delafossite CuO2Y (space group #166)
functional: HSE06
calculated electronic band gap: 3.9 eV
experimental value: CuO2Y (phase not stated): optical gap = 3.5 eV

B2 CoGa (space group Pm-3m)
functional: r²SCAN
net magnetic moment μ: 0.0 μB/atom

orthorhombic ordered Hg0.5Cd0.5Te (space group #65), (331) slab
functional: r2SCAN+rVV10
remark: perhaps lowered by a distortion
surface energy σ: 0.2 J/m2

moncheite (PtTe2)
functional: r²SCAN
current spin polarisation (positive for majority spin): 0.00 %
minimum plasma energy ħω_p over all directions: 4.10 eV
max. eigenvalue of the ωp tensor: 4.39 eV
resistivity × mean free path (ρλ): 18.8 10⁻¹⁶ Ω m²
ρλ figure of merit along the optimum axis: 18.7 10⁻¹⁶ Ω m²
worst-axis ρλ product: 19.2 10⁻¹⁶ Ω m²

In2Te (space group P-3m1)
functional: r2SCAN+rVV10
incompressibility: 32 GPa

rhombohedral GeSnTe5Zn3 (space group #160)
functional: r2SCAN+rVV10
ΔEf: -0.4 eV atom⁻¹

tetragonal CdNi (space group #123), (100) slab, NSP calculation
functional: r²SCAN
surface energy σ: 1.4 J/m2

tetragonal AlAsMg2N4 (space group #82)
functional: HSE06
calculated electronic band gap: 4.6 eV

orthorhombic As2Sn (space group #55)
functional: r2SCAN+rVV10
net magnetic moment μ: 0.0 μB/atom

perovskite-type BInSc3
functional: r²SCAN
shear modulus μ: 61 GPa
tensile modulus: 147 GPa

tetragonal Al2GeN4Zn (space group #111)
functional: r²SCAN
ΔEf: -0.9 eV atom⁻¹

TiTaNbO4N2 (space group P-1)
functional: Meep, on r2SCAN with the gap of HSE06
efficiency of one zone of a flat lens at a wavelength of 532 nm: 80 %

tetragonal Ir2LaSn2 (space group #129)
functional: r²SCAN
average volume per atom: 22 Å3/atom

monoclinic Bi3SbSe3 (space group #11)
functional: r2SCAN+rVV10
shear modulus μ: 16 GPa
tensile modulus: 40 GPa

orthorhombic As3I5In2Zn4 (space group #25)
functional: r2SCAN+rVV10
calculated electronic band gap: 0.8 eV

HfPo2Te3 (space group Cmcm)
functional: rev-vdW-DF2
calculated electronic band gap: 0.0 eV